Computed values

compound, space group, case, method, remark, highest phonon wavenumber at q = 0 (without LO–TO splitting) [cm^-1]
CaCd2ZnS4, "R3m, #160", -, HSE06, without LO-TO splitting, 342
Pb4SSeTe2, "R3m, #160", pressurized to 3 GPa, r2SCAN, without LO-TO splitting, 204